RbLi2InCl6 (No. 148), (11-20) facet, 12.7 Å thick layer by hybrid DFT (HSE06) -> theoretical Eg^dir 4.780 eV
HfSn4S9Se (No. 8), ultrathin sheet, thickness of 2 layers by rVV10 -> theoretical Eg^dir 0.700 eV